Simulation summary

## trigonal GaAl<sub>5</sub>P<sub>6</sub> (#156)
DFT (PBEsol) results
atomic volume: 20.4 Å^3/atom